Gd3As5O12 (space group I-43m, #217)
functional: r2SCAN
remark: the magnetic order is undecided
net moment: 0.35 μB per atom

Fe3Se7 (space group C2/c)
functional: r2SCAN+rVV10
net moment: 0.00 μB per atom